First-principles data

DFT (r2SCAN) gives Rb$_4$CuCdSnAs (#51) a formation energy per atom of -0.32 eV atom⁻¹.
Ziman's formula (on r²SCAN's electron-phonon coupling, with PBEsol's spin-orbit correction) gives Rb$_2$Au$_5$In$_8$ (#164) (spin-orbit: if heavy) a temperature coefficient of the phonon-limited resistivity at room temperature (r2SCAN, with any spin-orbit correction) of 0.342 % per K.
DFT (r2SCAN) gives the SiBCP(01$\bar{1}$2) surface (#156) (remark: may be polar) a surface formation energy of 2.36 J m-2.
r²SCAN+U predicts that Ag$_2$NiMnO$_4$ (#10) has a bulk modulus B of 153 GPa.
Boltzmann equation in r²SCAN gives In$_4$Ga$_3$N$_7$ (#144) (temperature: 300, grain: 20) a r2SCAN BTE lattice thermal conductivity at room temperature, averaged over x, y and z of 37.25 W/mK, a 300 K lattice thermal conductivity (LTC) in the lowest-κ direction from r2SCAN Boltzmann transport calculations of 36.96 W/mK, a lattice thermal conductivity anisotropy ratio κ$_{max}$/κ$_{min}$ at room temperature (BTE, r2SCAN) of 1.02, a mean relative spectral width of the phonon modes at room temperature from Boltzmann transport theory at the r²SCAN level of 0.28 %, a proportion of κ$_L$ due to wave-like phonon tunnelling at room temperature (Boltzmann equation, r2SCAN) of 0.68 % and a r2SCAN-BTE mean phonon thermal conductivity κ$_{ph}$ at room temperature with 20 nm grains of 4.21 W/mK.
Boltzmann equation in PET-MAD, on a structure that the potential relaxed and DFT didn't gives La2Se3O10 (C2/c) (temperature: 300) an isotropic average of the lattice thermal conductivity κ$_l$ at room temperature from MLP-based BTE calculations of 0.92 W/mK, a κ$_L$ along the highest-κ$_L$ direction (BTE, MLIP, 300 K) of 1.12 W/mK, a κ$_L$ along the lowest-κ direction at room temperature (MLIP, BTE) of 0.66 W/mK, a max/min LTC anisotropy at room temperature (MLIP-BTE) of 1.70, a direction-averaged LTC in the isotopically pure limit at room temperature (MLP-based phonon BTE) of 0.93 W/mK and a mean relative phonon linewidth at room temperature (BTE, machine-learning potential) of 4.68 %.
DD-r²SCANH with spin-orbit coupling gives TiWMoO8 (P21) a bandgap difference (lowest direct − fundamental, DD-r2SCANH) of 0.03 eV.
Boltzmann equation in r²SCAN gives SrNb$_2$Se$_4$ (#57) (temperature: 300) a r2SCAN BTE lattice thermal conductivity at room temperature, averaged over x, y and z of 4.77 W/mK, a 300 K lattice thermal conductivity (LTC) in the lowest-κ direction from r2SCAN Boltzmann transport calculations of 2.27 W/mK, a lattice thermal conductivity anisotropy ratio κ$_{max}$/κ$_{min}$ at room temperature (BTE, r2SCAN) of 2.76, a mean relative spectral width of the phonon modes at room temperature from Boltzmann transport theory at the r²SCAN level of 0.80 % and a proportion of κ$_L$ due to wave-like phonon tunnelling at room temperature (Boltzmann equation, r2SCAN) of 3.00 %.
Boltzmann equation in PET-MAD, on a structure that the potential relaxed and DFT didn't predicts that ZnGa2GeN4 (Pmn21) (temperature: 300) has a ratio of coherences' conductivity κ$_C$ to total lattice thermal conductivity at room temperature (Boltzmann equation, machine-learned force field) of 0.25 %, a fraction of the scattering of heat-carrying phonons arising from four-phonon (4ph) processes at room temperature in a Boltzmann transport calculation with a machine learning interatomic potential (MLIP) of 3.0 %, a mean free path above which phonons carry half of the heat at room temperature (Boltzmann transport, machine-learned potential) of 526.8 nm, a phonon thermal conductivity along a at room temperature from the BTE with MLIP force constants of 89.19 W/mK, a lattice thermal conductivity along the b axis at room temperature from the Boltzmann transport equation with a machine-learning potential of 95.20 W/mK and a c-axis lattice thermal conductivity at room temperature from the Boltzmann transport equation with a machine-learned potential of 96.26 W/mK.
r²SCAN, quasi-harmonic to first order predicts that WPt3 (P63/mmc) has a mean linear thermal expansion coefficient at room temperature from r2SCAN of 7.8 ppm/K, a linear thermal expansivity α averaged from 300 K to 1000 K using the r2SCAN meta-GGA of 8.0 ppm/K, a r2SCAN-calculated mean Grüneisen constant at room temperature of 2.59 and a thermal pressure coefficient αK_T at room temperature calculated with r²SCAN of 6.90 MPa/K.
hybrid DFT (HSE06) predicts that MgIn$_2$Se$_4$ (#166) has a calculated band gap E$_g$ of 1.29 eV.
r²SCAN+rVV10 predicts that GaRe$_2$Se$_5$ (#2) has a density of 7.79 g/cm^3, a formation energy with respect to competing phases of 14 meV/atom and a cohesive energy of 4.57 eV atom⁻¹.
a learned potential, Reuss's bound at 300 K, on a structure that the potential relaxed and DFT didn't gives MgB$_2$S$_4$ (#74) a Reuss-averaged bulk modulus B$_R$ at room temperature (ML potential) of 51.4 GPa.
DFT (r2SCAN) gives CaYAs$_2$ (#166) a net spin moment of 0.00 μ_B/atom.
hybrid DFT (HSE06) gives NdCr(BO$_3$)$_2$ (#148) (temperature: 300) a 4-phonon scattering normalised by total scattering for heat-transporting modes at room temperature (phonon Boltzmann equation, HSE06 hybrid DFT) of 5.9 %, a phonon mean-free-path at a normalised accumulated thermal conductivity of 0.5 at room temperature (Peierls–Boltzmann equation, HSE06) of 35.5 nm and a HSE06 gain in phonon thermal conductivity at room temperature on removing isotope scattering of 1.7 %.
DFT (r2SCAN) predicts that LiSm$_9$Ir$_4$O$_{24}$ (#80) (remark: 4f moments left out) has a maximum magnetic moment on an individual atom of 0.78 μ_B, a magnetization of 0.00 T and a min(E$_{non}$-FM) − E$_{FM}$ of -14 meV per magnetic atom.
hybrid DFT (HSE06) gives BiSe2 (C2/m) a calculated band gap E$_g$ of 1.24 eV.
r²SCAN+rVV10 gives Na2SbAsSe4 (P1) a formation energy per atom of -0.69 eV atom⁻¹.
r²SCANh predicts that Na3Ca4(N3)3F8 (C2/m) (remark: without LO-TO splitting) has a maximum zone-center phonon frequency (no LO-TO splitting) of 2213 cm⁻¹.
hybrid DFT (HSE06) gives Ba$_2$SnSbN (#160) a calculated E$_g$ (direct) of 1.82 eV.
r²SCAN+rVV10 predicts that Mg$_2$SnS$_4$ (#65) (temperature: 300) has a lattice thermal conductivity along the c axis at room temperature (BTE, r2SCAN) of 7.93 W/mK.
phonons at Γ and the response to a field (r²SCAN) predicts that GaGeSbO6 (P42nm) (temperature: 300, bands: hse06, carriers: electrons, doping: 19) has a relative permittivity ε$_r$ (static, AMSET input) of 12.3 and an effective POP energy of 75 meV.
DFT-PBEsol predicts that Sc$_3$ReN$_4$ (#221) has a formation energy per atom of -1.45 eV atom⁻¹.
r²SCAN, from the optical spectrum gives Li$_3$Cd (#221) a free-carrier plasma energy of 6.80 eV.
DFT (r2SCAN) gives the PbPt$_2$S$_3$(001) surface (#92) a surface formation energy of 0.66 J m-2.
r²SCAN+rVV10 gives LiMg4Pd4GeSb3 (Pmm2) a bulk modulus B of 92 GPa.
r²SCAN+rVV10 gives Ga1 Na1 Te2 (#140) a mean atomic volume of 28.3 Å3/atom.
r²SCAN+rVV10 gives Zn$_4$In$_2$As$_3$I$_5$ (#35) a mean atomic volume of 31.1 Å3/atom.
r²SCAN+U gives Cu2Pd3O5 (Cccm) a net spin moment of 0.00 μ_B/atom.
hybrid DFT (HSE06) predicts that LiZnGaN$_2$ (#115) has a formation energy per atom of -0.27 eV atom⁻¹.
DFT (r2SCAN) predicts that Sc$_2$InC MAX phase (spin-orbit: if heavy) has a line resistivity at 8 nm linewidth and 300 K (square cross-section, r2SCAN with any spin-orbit coupling correction) of 22.2 μΩ cm.
Boltzmann equation in PET-MAD, on a structure that the potential relaxed and DFT didn't predicts that ZnGe$_3$Si$_4$As$_2$ (#119) (temperature: 300) has a ratio of coherences' conductivity κ$_C$ to total lattice thermal conductivity at room temperature (Boltzmann equation, machine-learned force field) of 0.44 %, a fraction of the scattering of heat-carrying phonons arising from four-phonon (4ph) processes at room temperature in a Boltzmann transport calculation with a machine learning interatomic potential (MLIP) of 10.5 %, a mean free path above which phonons carry half of the heat at room temperature (Boltzmann transport, machine-learned potential) of 232.9 nm, a phonon thermal conductivity along a at room temperature from the BTE with MLIP force constants of 44.66 W/mK, a lattice thermal conductivity along the b axis at room temperature from the Boltzmann transport equation with a machine-learning potential of 44.66 W/mK and a c-axis lattice thermal conductivity at room temperature from the Boltzmann transport equation with a machine-learned potential of 24.44 W/mK.